[transition-state theory on optB88-vdW//r2SCAN+rVV10] amorphous SiO2 surface bearing 4.1 OH groups per nm², tetrakis(ethylmethylamido)hafnium adsorbed, 1.45 nm² cell, gas at 10 Pa (remark: not checked against measurements; one patch of a glass that a learned potential made; the slab has a lower form): log10(θ) at adsorption-desorption equilibrium for the intact molecule, 250 °C, reactions ignored = -2.5
[transition-state theory on r2SCAN+rVV10] bare Ru(0001), NH3 adsorbed on a full inhibitor layer of acetylacetone (enol) (bound by Hacac → C5H7O2* + ½ H2; 2.5 per nm²), 1.57 nm² cell, gas at 10 Pa (remark: this method missed its lab check on layers' densities and losses): log10(θ) at adsorption-desorption equilibrium for the intact molecule, 250 °C, reactions ignored = -5.7
[transition-state theory on r2SCAN+rVV10] pristine TiN(100), acetylacetone (enol) adsorbed, 1.16 nm² cell, gas at 10 Pa (remark: not checked against measurements): log10(θ) at adsorption-desorption equilibrium for the intact molecule, 250 °C, reactions ignored = 0.0
[transition-state theory on optB88-vdW//r2SCAN+rVV10] amorphous Al2O3 with 7.2 OH per nm², MoO2Cl2 adsorbed on a full inhibitor layer of bis(dimethylamino)dimethylsilane (bound by SiMe2(NMe2)2 + H* → SiC4H12N* + C2H7N; 1.8 per nm²), 1.11 nm² cell, gas at 10 Pa (remark: not checked against measurements; one patch of a glass that a learned potential made; the slab has a lower form; with estimated vibrations): log10(θ) at adsorption-desorption equilibrium for the intact molecule, 400 °C, reactions ignored = -2.9
[transition-state theory on r2SCAN+rVV10] pristine W(110), bis(tert-butylimido)bis(dimethylamido)molybdenum adsorbed on a full inhibitor layer of trimethoxy(propyl)silane (bound by Si(nPr)(OMe)3 → SiC5H13O2* + CH2O* + ½ H2; 2.0 per nm²), 1.48 nm² cell, gas at 10 Pa (remark: not checked against measurements; with estimated vibrations): log10(θ) at adsorption-desorption equilibrium for the intact molecule, 250 °C, reactions ignored = -8.1
[transition-state theory on rev-vdW-DF2//r2SCAN+rVV10] amorphous Si3N4 with 4.3 NH2 and 4.3 NH per nm², tetrakis(dimethylamido)molybdenum adsorbed on a full inhibitor layer of acetylacetone (enol) (bound by Hacac + NH2* → C5H7O2* + NH3; 3.4 per nm²), less one molecule per cell,, 1.16 nm² cell, gas at 10 Pa (remark: not checked against measurements; one patch of a glass that a learned potential made; the slab has a lower form; with estimated vibrations): log10(θ) at adsorption-desorption equilibrium for the intact molecule, 250 °C, reactions ignored = -6.4
[transition-state theory on rev-vdW-DF2//r2SCAN+rVV10] bare Mo(110), Mo(CO)6 adsorbed on a full inhibitor layer of acetylacetone (enol) (bound by Hacac → C5H7O2* + ½ H2; 3.3 per nm²), less one molecule per cell,, 1.54 nm² cell, gas at 10 Pa (remark: not checked against measurements; with estimated vibrations): log10(θ) at adsorption-desorption equilibrium for the intact molecule, 250 °C, reactions ignored = -9.4
[transition-state theory on rev-vdW-DF2//r2SCAN+rVV10] amorphous HfO2 with 6.7 OH per nm², trichloro(cyclopentadienyl)hafnium adsorbed, 1.19 nm² cell, gas at 10 Pa (remark: not checked against measurements; one patch of a glass that a learned potential made): log10(θ) at adsorption-desorption equilibrium for the intact molecule, 250 °C, reactions ignored = 0.0
[transition-state theory on rev-vdW-DF2//r2SCAN+rVV10] bare Cu(111), tetrakis(dimethylamido)hafnium adsorbed on a full inhibitor layer of trichloro(propyl)silane (bound by Si(nPr)Cl3 → SiC3H7Cl2* + Cl*; 2.0 per nm²), less one molecule per cell,, 1.48 nm² cell, gas at 10 Pa (remark: not checked against measurements; with estimated vibrations): log10(θ) at adsorption-desorption equilibrium for the intact molecule, 250 °C, reactions ignored = -5.4